r2SCAN+rVV10 gives BaSn2N2 (space group P-3m1, No. 164) a formation energy of -0.21 eV/atom.
DFT (PBE) gives SrAlH4Cl (space group Pmmn, No. 59) a volume of 14.8 Å³/atom.
DFT (r2SCAN) gives Ba2Pd3Tl (space group R-3m, No. 166) a density of 9.24 g/cm³, an energy above competing phases of 108 meV/atom, a cohesive energy of 3.59 eV/atom and a states at Fermi level of 0.60 per eV per atom.
DFT (r2SCAN) predicts that the (011) surface of PrPd2Au3 (space group Imm2) has a surface energy of 1.14 J/m2.
DFT (r2SCAN) predicts that strontium (space group Fm-3m, No. 225) (no spin) has a density of 2.56 g/cm³, a cohesive energy of 1.79 eV/atom and a states at Fermi level of 1.539 per eV per atom. In experiments on Sr (Fm-3m), the cohesive energy is 1.72 eV per atom (0 K). In experiments on Sr (α (fcc), Fm-3m), the density is 2.6 g/cm³.
DFT (r2SCAN) predicts that the (21-30) facet of Li2Pt (space group P6/mmm, No. 191) has a work function of 3.18 eV.
r2SCAN+rVV10 predicts that CsBaAs (space group P4/nmm) has a density of 4.31 g/cm³, an energy above competing phases of 50 meV/atom and a cohesive energy of 2.99 eV/atom.
DFT (r2SCAN) gives Ba3Y2O5Se (space group P4/mmm, No. 123) (remark: without LO-TO splitting) a highest zone-center phonon of 663 cm-1.
DFT (PBE) predicts that HO–Si(O)–CH2–Si–NH2 dimers at +1% strain has a strain and crowding energy of 0.75 eV per dimer and an ionisation energy of 4.48 eV.
the study of a defect (r2SCAN+rVV10, against HSE06's band edges, with one trapped carrier's self-interaction removed) predicts that P on S's site in NaAlS2 (space group P63mc) has a defect's formation energy in mid-gap, under the growth that favours it of -0.13 eV.
DFT (r2SCAN) gives NaCl-type gadolinium nitride an elongation of the equilibrium shape of 1, a flatness of the equilibrium shape of 1, a share of the equilibrium shape on its main form of face of 100 %, a mean surface energy of the equilibrium shape of 1.01 J/m², a formation energy of a 5 nm particle of -1.634 eV per atom and a sphericity of the equilibrium shape of 0.81.
Our DFT code (PBEsol) gives HfO2: polar orthorhombic HfO2 with 5 H added, in charge state +1, structure 3bba65 an energy from the start of -0.59 eV.
VASP (PBEsol) predicts that 550 °C-annealed GaAs with a GaP content of 50% and magnesium doping of 10^20 cm⁻³ (growth conditions: 1000 °C, anion share 0.8, 10^−1 bar hydrogen) has a log10 of the holes per cm³ of 20.00, a log10 of the compensating charge per cm³ of 17.22 and a supersaturation of 0.140 eV.
Our DFT code (PBEsol) predicts that Cu: the Cu(111) surface with 2 Cu and 1 Si added, structure b661ea has an energy from the start of -0.60 eV.
DFT (r2SCAN) gives RbPd2S2 (space group I4/mmm, No. 139) a density of 5.38 g/cm³, an energy above competing phases of 247 meV/atom, a cohesive energy of 3.50 eV/atom and a states at Fermi level of 0.97 per eV per atom.
VASP (PBE, initial state) gives the silicon dimer terminated by HO– (left) and –OH (right) a O 1s shift of -0.02 eV and a Si 2p shift of the left atom of 0.47 eV.